Simulation summary

Compound  Space group  Method  Remark  Formation enthalpy [eV/atom]
FePd3Cu  C2/m, no. 12  PET-OMat-S (machine-learned potential)  -  -0.10
Zr5In  Cmmm, no. 65  N12  doubtful: it includes the strain energy of another functional's geometry  -0.15
ZrPt4S5Se5  Cm, no. 8  SevenNet-l3i5+D3(BJ) (machine-learned potential)  -  -0.62
Pt2GeBi  Pbcm, no. 57  rev-vdW-DF2  doubtful: it includes the strain energy of another functional's geometry  -0.24